Computed values

Within rSCAN, Ga5N2PAs2 (space group R3m) is found to have a calculated band gap of 0.00 eV.

Cs2AuCuTe2 (space group C2/m) was studied in r2SCAN (remark: doubtful), where its directionally averaged hole effective mass (harmonic mean) equals 0.453 m0.

Within r2SCAN, Zr4MoN4 (space group I4/m) (+1.5% biaxial strain in the (001) plane, other dimensions held) is found to have a density of states within about 0.2 eV of the Fermi energy of 0.245 states/eV per atom, a strain energy of 10.31 meV/atom and a mean in-plane stress σ∥ (positive = tensile) of 8.495 GPa.

Within r2SCAN, monoclinic ScCrW₄ (space group Cm) (at a pressure of 3 GPa) is found to have a V/N of 15.6 Å³ per atom.

tetragonal HgZn₆Te₇ (space group I4̄m2) was studied in r2SCAN, where its average electron effective mass equals 0.10 m0.

Within LDA, carbon dioxide-I (at a pressure of 2 GPa) is found to have an average electron effective mass of 0.89 m0.

LiScNiSi (space group F-43m) was studied in B3LYP, where its longitudinal sound speed in the polycrystalline material equals 6.885 km s⁻¹, its transverse sound velocity vt of the polycrystalline aggregate equals 4.055 km s⁻¹ and its Debye temperature (elastic) equals 562.7 K.

Within DD-PBE0, tetragonal NaAlSe₂ (space group I4̄2d) ([110] axis strained uniaxially by +0.8%) is found to have a calculated min. direct gap of 4.232 eV.

Within LDA, CH3F (space group P21/c) (at 4 GPa) (remark: doubtful: the cells may differ in a second way, such as a distortion that only some of them made, so their differences needn't come from the stated change) is found to have a V/N of 6.7 Å³ per atom.

Within PET-OMat-S (machine-learned potential), tetragonal Nb₄CoNi₃Ge₄ (space group I4̄2m) (remark: without LO-TO splitting) is found to have an ω_max(Γ) of 310 cm^-1.

Within HISS, Fe2P-type palladium silicide (biaxial ε∥ = -2%, (101̄0) plane) is found to have a density of states within about 0.2 eV of the Fermi energy of 0.152 states/eV per atom, a strain energy of 7.324 meV/atom and a mean in-plane stress σ∥ (positive = tensile) of -4.537 GPa.

Mn5Co6Zn (space group Cmmm) was studied in PBEsol+DMFT, where its largest long-lived d-shell local moment in the paramagnetic state equals 3.195 Bohr magnetons and its max. d-shell μ_inst equals 3.428 Bohr magnetons.

Within HSE12, BaCaAl4Se4Te4 (space group C222) is found to have a lowest photon energy hν with α ≥ 10 μm⁻¹ of 4.053 eV, a reflectivity R(λ = 589 nm) of 17.88 %, a refractive index at 589 nm of 2.466, an extinction coefficient k at 589 nm of 0.000, a refractive index at 193 nm of 2.357 and an extinction coefficient k at 193 nm of 2.182.

Within PBEsol, BaYCu2Ga2 (space group P-3m1) (-2.4% uniaxial strain along [1-100]) is found to have a V/N of 21.8 Å³ per atom.

Within PET-OMAD-S (machine-learned potential), Rh3Pd5 (space group I-4m2) is found to have a C44 of 106.4 GPa, a Poisson's ratio (Hill) of 0.337, a longitudinal sound speed in the polycrystalline material of 5.208 km s⁻¹, a transverse sound velocity vt of the polycrystalline aggregate of 2.585 km s⁻¹ and a Debye temperature (elastic) of 357.3 K.

tetragonal Pb₄CdS₃Se₂ (space group I4/mmm) ([001] axis strained uniaxially by -1.2%) was studied in r2SCAN, where its calculated band gap equals 0.63 eV.